Computed values

| Compound | Space group | System | Method | Remark | Result |
|---|---|---|---|---|---|
| pristine NiAl(110) | - | ordered monolayer of the phosphonic acid C12H27O3P (R-PO(OH)2 → RPO3* + H2, R = dodecyl), 3.46 molecules per nm², 2 per cell | r2SCAN+rVV10 on rev-vdW-DF2 geometries | not checked against measurements; the molecules pull a cation off the surface, and may etch it | energy change per molecule on reaction of the gas with the uncoated surface (negative if energy is released) -3.90 eV |
| N_O substitutional defect near the SiO₂/GaN interface, polar-face model | - | 1.2 Å into the amorphous SiO2 from interface 2, the N face, (000-1), of GaN against SiO2, at a site bonded to 2 Si | TASK | one site in one model; includes a wider rearrangement of the stack; not converged with the cell's size; the same calculation in HSE06 missed its lab check | thermodynamic charge-state transition energy (+2/+1) from the valence band top of GaN 0.03 eV; thermodynamic charge-state transition energy (+1/-1) from the valence band top of GaN 1.53 eV |
| clean Pd(111) | - | Cl atom (in Cl3Si; bonded to Si; one of 2 alike) of reacted Si2Cl6 (split into Cl3Si (on Pd), 2 × Cl (on Pd) and ClSi (on Pd)), coverage 0.95 per nm² | RPBE ΔSCF on r2SCAN+rVV10 geometries | not checked against measurements; other products may be lower | Cl 2p3/2 binding energy shift relative to Cl bonded to Si in gas-phase Si₂Cl₆ (work function of the adsorbate-free surface added) -2.95 eV |
| β-Ga₂O₃ | - | complex of a carbon substitutional on oxygen and a calcium substitutional on gallium, in its lowest form at each charge | DD-r2SCAN | the pair may not be bound; its two charges lie on unlike sites or axes; not checked against measurements | transition level (2−/0) above Ev 4.39 eV; dε(0/-2)/dP, referenced to the VBM 26 meV/GPa; pressure coefficient of EC − ε(0/-2) 19 meV/GPa |
| ordered In₀.₇₅Al₀.₂₅As | P-43m, no. 215 | niobium substitutional on aluminum, an ordered alloy | DD-RSH-CAM | - | photoluminescence linewidth at room temperature for recombination of a conduction-band electron with the defect in charge state +1 0.19 eV |
| zincite (ZnO) | - | complex of a silver substitutional on zinc and a sulfur substitutional on oxygen, charge 0, spin 1/2, about C3v symmetry, nucleus: S with 3 Zn at 2.27 Å and 1 Ag at 2.32 Å, part of the defect, 2.32 Å from the atom with the most spin | PBEsol on HSE06 geometries | - | ³³S NQCC -17.2 MHz; spin-up minus spin-down electron count in the atom's Voronoi cell 0.275 electrons |
| SiH2Cl adsorbed on Si-terminated Mo3Si(110) precovered with 17.0 O per nm² | - | 1.35 nm² cell | rev-vdW-DF2 | the surface itself rearranges; the layer rearranges into a lower form than its reference; the layer has a lower arrangement that the search missed; the search may have missed a lower arrangement of the layer; may include a further rebuilding of the surface | Bader charge on the adsorbate (net) -0.12 e; ΔWF on adsorption -0.53 eV; highest harmonic vibrational frequency of the adsorbate 2187 cm-1 |
| a 3-layer stack of α-In2Se3-type In2S3 (fourfold side up) in AcBbA BaCcB CbAaC stacking | - | sites lettered from the bottom, anions in capitals | optB86b-vdW | not checked against measurements; rough, as the gap is nearly or fully closed | absolute VBM position (referenced to the vacuum above) -4.338 eV; conduction band minimum relative to the top vacuum level -4.381 eV |
| a 5-atom Mn cluster on α-cristobalite SiO2(101) with 2.4 OSiMe3 and 2.4 OH per nm² | - | lowest form found, unreacted with the surface | rev-vdW-DF2 | the same calculation in r2SCAN+rVV10 missed its lab check; an atom lies within the surface; may include a change of the surface itself; includes the cost of raising sunken adatoms to the surface; rests on an intact structure that is metastable against reacting with the surface | Eb/n relative to isolated adatoms (positive = attractive) 1.15 eV; adatom detachment energy (one atom, final state an isolated adatom) 2.08 eV |
| Ga substituting for Hf near the a-HfO₂/a-In₃GaZn₂O₈ interface | - | 5.8 Å into the amorphous HfO2 from interface 2, at a site bonded to 6 O | DFT (r2SCAN) | one site in one model; involves a charge at which the stack's own anions bond to each other; the same calculation in HSE06 missed its lab check | effective U for charge state 0 -0.36 eV |
| non-crystalline Ga-Zn oxide of metal composition Ga:Zn = 1:1 | - | O atom (bonded to 1 Ga and 3 Zn; 3.44 Å from the defect) at interstitial H (charge +1; as a hydroxyl; nearest metals Zn at 2.4 Å, Zn at 2.4 Å, Zn at 2.6 Å, Ga at 2.7 Å and Zn at 2.7 Å) | LAK on r2SCAN geometries | such values missed their lab check; a learned potential made the glass; includes a lasting rearrangement of the glass | NQCC C_Q for ¹⁷O 0.88 MHz |
| gaseous SiI4 | - | name: silicon tetraiodide | binary-encounter-Bethe (BEB) theory on G0W0 levels//ωB97X-D3(BJ) | not checked against measurements | electron energy at the ionization cross section maximum 53 eV |